First-principles data

C$_{6}$H$_{9}$N$_{3}$Se$_{2}$ (P2$_{1}$) by HSE06+D3 → mean distance from the Se site to its first shell of neighbours 1.815 Å
carbon diselenide (C2/c) by r²SCAN+D3(BJ) → mean distance from the Se site to its first shell of neighbours 1.692 Å
C$_{2}$H$_{8}$CdI$_{2}$N$_{4}$Se$_{2}$ (P2$_{1}$/c) by HSE06+D3 → mean distance from the Se site to its first shell of neighbours 1.876 Å
CsLaCdSe$_{3}$ (Cmcm) by HSE06 (remark: doubtful: the result may have an error that comes from the set-up or the analysis) → mean distance from the Se site to its first shell of neighbours 2.803 Å
Nb$_{2}$Se$_{5}$ (C2/m) by GGA-PBEsol → mean distance from the Se site to its first shell of neighbours 2.503 Å
RuSe4 (C2/m) by r²SCAN+D3(BJ) → mean distance from the Se site to its first shell of neighbours 2.425 Å
Mg$_{2}$Cd$_{3}$ZnSe$_{6}$ (P2/m) by r²SCAN → mean distance from the Se site to its first shell of neighbours 2.779 Å
C$_{4}$H$_{10}$N$_{2}$Se$_{4}$ (P2$_{1}$/c) by r²SCAN+D3(BJ) → mean distance from the Se site to its first shell of neighbours 1.868 Å
AgH$_{4}$C$_{2}$N$_{3}$Se$_{2}$ (P2$_{1}$/c) by rVV10 → mean distance from the Se site to its first shell of neighbours 1.873 Å